Calculated properties

According to LDA on r2SCAN+rVV10 geometries, an orthorhombic (Pca2_1) Hf$_{0.5}$Zr$_{0.5}$O$_{2}$(001) ferroelectric capacitor with W(110) electrodes at zero bias (8 cation planes thick, ordered alloy, bcc W strained to fit the film, abrupt single-domain model, polarization counted from cubic fluorite, with 1/2 O added for each outermost cation at its top interface, polarized toward the top interface) (remark: not checked against measurements) has a through-thickness electric field in the film (positive along P, negative against it) of -0.6 MV/cm.
According to r2SCAN+rVV10, the reaction [C6H5N]H* + MoO2Cl2 → [C6H5N]MoO2Cl* + HCl at a full inhibitor layer of aniline (bound by aniline → C6H6N* + H*; 1.4 per nm²) on dried amorphous SiO2, with strained, exposed Si and 1.4 free OH per nm² (1.45 nm² cell) (remark: one patch of a glass that a learned potential made; the slab has a lower form) has a transition-state Bader charge of the reacting N atom of -1.62 e, a transition-state Bader charge of the reacting H atom of 0.43 e, a transition-state Bader charge of the reacting Mo atom of 2.50 e and a transition-state Bader charge of the reacting Cl atom of -0.58 e.